Simulation summary

At the r2SCAN+U level, cubic Sr2MnFeO6 (Fm-3m) shows an abs. cross section per particle volume (small sphere in water, 400–700 nm) of 10 μm²/μm³ and an abs. cross section per particle volume (small sphere in water, 700–1350 nm) of 24 μm²/μm³. According to DFT (r2SCAN), CuPt-ordered Ga2AsP (R3m) has a 4s orbital population per Ga atom (occupied states) of 1.0, an occupied Ga 4s band centre relative to the VBM of -7.19 eV, a 4p orbital population per Ga atom (occupied states) of 1.9, a 4s orbital population per As atom (occupied states) of 1.4, an occupied As 4s band centre relative to the VBM of -10.98 eV and a 4p orbital population per As atom (occupied states) of 3.6. According to DFT (r2SCAN), tetragonal CrMn6SnN2 (P4/mmm) has a Cr 3d projected DOS at the Fermi level (states/eV per Cr atom) of 0.39, a Mn 3d projected DOS at the Fermi level (states/eV per Mn atom) of 0.48, a Sn 5s projected DOS at the Fermi level (states/eV per Sn atom) of 0.029, a Sn 5p projected DOS at the Fermi level (states/eV per Sn atom) of 0.19 and a N 2p projected DOS at the Fermi level (states/eV per N atom) of 0.060. At the r2SCAN+rVV10 level, C15H18Cl2O (C2) shows an average volume per atom of 9.5 Å³/atom. At the DFT (r2SCAN) level, monoclinic Ba2CuF6 (C2/m) shows a Cu–F nearest-neighbor distance of 1.88 angstrom and a Ba–F nearest-neighbor distance of 2.74 angstrom. According to DFT (r2SCAN), α-SrSiO3 (C2/c) has a conduction-band effective mass at 4° from the a axis of 0.47 m0, an electron effective mass along the b axis of 0.47 m0 and a conduction-band effective mass at 4° from the normal to the (001) plane of 0.50 m0. At the r2SCAN+U level, orthorhombic VO(SO4) shows an average net Bader charge per V atom of 2.23 e, an average net Bader charge per S atom of 4.14 e and an average net Bader charge per O atom of -1.27 e. According to hybrid DFT (HSE06), cubic Rb2MnH6 (Fm-3m) has a theoretical VBM–CBM gap of 4.55 eV. At the r2SCAN+U+rVV10 level, orthorhombic Al2TiBr8 (Pnnm) shows an elastic modulus c11 of 41.2 GPa, an elastic modulus c12 of 6.1 GPa, an elastic modulus c13 of 5.4 GPa, an elastic modulus c22 of 18.5 GPa, an elastic modulus c23 of 9.7 GPa and an elastic modulus c33 of 10.6 GPa. At the r2SCAN+U level, monoclinic Sr2Cu2TeO6Br2 (P21/c) shows an average net Bader charge per Sr atom of 1.66 e, an average net Bader charge per Cu atom of 1.18 e, an average net Bader charge per Te atom of 3.39 e, an average net Bader charge per Br atom of -0.79 e and an average net Bader charge per O atom of -1.25 e. According to r2SCAN+rVV10, monoclinic Ba2(ClO2)4·7H2O (C2/c) has an elastic modulus c46 of 0.4 GPa. At the DFT (r2SCAN) level, rhombohedral Sc4RuInGa2 (R-3m) shows an absolute value of the nuclear quadrupole coupling constant of indium of 87.5 MHz, a highest nuclear quadrupole resonance frequency of indium of 14.6 MHz, a main component Vzz of the EFG tensor at Ga of 1.55 ×10²¹ V/m², an asymmetry parameter η of the Ga EFG tensor of 0.00, an absolute value of the nuclear quadrupole coupling constant of gallium of 6.41 MHz and a highest nuclear quadrupole resonance frequency of gallium of 3.20 MHz.